{"formula": "Cs2ZnPb", "sg": "No. 63", "xc": "r2SCAN", "formation energy per atom [eV atom⁻¹]": -0.23}
{"formula": "SrCaYInTe4", "sg": "No. 10", "xc": "HSEsol", "formation energy per atom [eV atom⁻¹]": -1.51}
{"formula": "K2Cd3Te4", "sg": "No. 72", "xc": "r2SCAN", "formation energy per atom [eV atom⁻¹]": -0.82}
{"formula": "Nb2Be17", "sg": "No. 166", "xc": "PBEsol", "formation energy per atom [eV atom⁻¹]": -0.19}
{"formula": "TeSe5", "sg": "P1", "xc": "r2SCAN+rVV10", "formation energy per atom [eV atom⁻¹]": 0.02}
{"formula": "BaWO3F2", "sg": "No. 14", "xc": "r2SCAN", "formation energy per atom [eV atom⁻¹]": -3.10}
{"formula": "La2ScAlO6", "sg": "No. 14", "xc": "r2SCAN", "formation energy per atom [eV atom⁻¹]": -3.71}
{"formula": "Rb2ZrTe3", "sg": "No. 14", "xc": "r2SCAN", "formation energy per atom [eV atom⁻¹]": -1.23}
{"formula": "MgNi2Ge", "sg": "No. 225", "xc": "r2SCAN", "formation energy per atom [eV atom⁻¹]": -0.24}
{"formula": "Mg5ZrTa2N8", "sg": "No. 8", "xc": "r2SCAN", "formation energy per atom [eV atom⁻¹]": -1.32}
{"formula": "Zn3Si2O7", "sg": "C2221", "xc": "r2SCAN", "formation energy per atom [eV atom⁻¹]": -2.31}
{"formula": "ordered LuInTe1.5Se0.5", "sg": "No. 160", "xc": "r2SCAN", "formation energy per atom [eV atom⁻¹]": -1.15}
{"formula": "HfMn2FeCo4", "sg": "P4/mmm", "xc": "r2SCAN", "formation energy per atom [eV atom⁻¹]": -0.26}
{"formula": "NaCoMnGeO6", "sg": "No. 149", "xc": "r2SCAN", "formation energy per atom [eV atom⁻¹]": -1.82}
{"formula": "chalcopyrite MgSnAs2", "xc": "HSE06+D3", "formation energy per atom [eV atom⁻¹]": -0.35}
{"formula": "Cr3TiO6", "sg": "P1", "xc": "r2SCAN+U", "formation energy per atom [eV atom⁻¹]": -2.55}
{"formula": "Sc7Hf2TaN10", "sg": "P2/m", "xc": "r2SCAN", "formation energy per atom [eV atom⁻¹]": -2.09}
{"formula": "Sc5Tl2O2", "sg": "No. 123", "xc": "r2SCAN", "formation energy per atom [eV atom⁻¹]": -1.66}
{"formula": "ordered CsIn0.5Ga0.5Te2", "sg": "No. 15", "xc": "r2SCAN+rVV10", "formation energy per atom [eV atom⁻¹]": -0.90}
{"formula": "LiInTi2O6", "sg": "No. 26", "xc": "r2SCAN", "formation energy per atom [eV atom⁻¹]": -2.79}
{"formula": "Ba2Sr2P2O", "sg": "No. 139", "xc": "r2SCAN+rVV10", "formation energy per atom [eV atom⁻¹]": -1.83}
{"formula": "HfTaN2", "sg": "No. 123", "xc": "r2SCAN", "formation energy per atom [eV atom⁻¹]": -1.42}
{"formula": "Cs2NaP3O9", "sg": "No. 146", "xc": "r2SCAN", "formation energy per atom [eV atom⁻¹]": -2.41}
{"formula": "Nb5C4N", "sg": "No. 164", "xc": "r2SCAN", "formation energy per atom [eV atom⁻¹]": -0.76}